compound; case; theory; remark; result
vacuum-separated ZrO2 (100) slab containing 6 cation planes and constructed from the non-centrosymmetric orthorhombic structure (space group Pca2_1); polar axis c, with 1 × (O replaced by NH) on each face per 26 Å² cell; r²SCAN+rVV10; "not checked against measurements; sensitive to the arrangement of H"; "magnitude of the difference between its faces' vacuum levels 0.00 eV; change in ionisation energy from the bare film (from the bulk band edge, mean of both faces) -1.02 eV"
slab model of the monoclinic HfO2 (100) surface (P21/c, free-standing, 6 cation layers); with 1 HF taken up on each face per 27 Å² cell; r²SCAN+rVV10; "not checked against measurements; sensitive to the arrangement of H"; "magnitude of the difference between its faces' vacuum levels 0.00 eV; change in ionisation energy from the bare film (from the bulk band edge, mean of both faces) 0.37 eV"
slab model of the monoclinic Hf0.5Zr0.5O2 (001) surface (P21/c, free-standing, 6 cation layers); Hf and Zr in alternate planes, with 3 H2O taken up on each face per 27 Å² cell; PBEsol on r²SCAN+rVV10 geometries; "not checked against measurements; some molecules are loosely bound and turn easily; sensitive to the arrangement of H"; magnitude of the difference between its faces' vacuum levels 0.21 eV